{"formula": "LaIrAs", "sg": "I41md", "case": "(001) surface, ending in Ir over As", "xc": "r²SCAN", "E_vac − EF [eV]": 4.66}
{"formula": "YPt5Al2 (001) surface", "sg": "I4/mmm", "case": "YPt-terminated, with 2 Pt beneath", "xc": "r²SCAN", "E_vac − EF [eV]": 4.06}
{"formula": "stannite Cu2HgGeTe4", "sg": "I-42m", "case": "(112) surface, ending in Cu2HgGe over Te", "xc": "r²SCAN+rVV10", "E_vac − EF [eV]": 4.49}
{"formula": "Pd2PbBi (11-1) surface", "sg": "Cm", "case": "PdBi-terminated, with Pd beneath", "xc": "r²SCAN", "E_vac − EF [eV]": 4.29}
{"formula": "CaRu2As2 (001) surface", "sg": "I4/mmm", "case": "Ca-terminated, with As beneath", "xc": "r²SCAN", "E_vac − EF [eV]": 2.38}
{"formula": "Ca2NiRhSn4", "sg": "Amm2", "case": "(100) surface, ending in Sn over CaRh", "xc": "r²SCAN", "E_vac − EF [eV]": 4.11}
{"formula": "MgRh6As4 (10-11) surface", "sg": "P-6m2", "case": "terminated by a half-occupied layer of Rh, with As beneath", "xc": "r²SCAN", "E_vac − EF [eV]": 4.77}
{"formula": "La2MgPt4Si3 (001) surface", "sg": "P-4m2", "case": "Pt-terminated, with La beneath", "xc": "r²SCAN", "E_vac − EF [eV]": 3.88}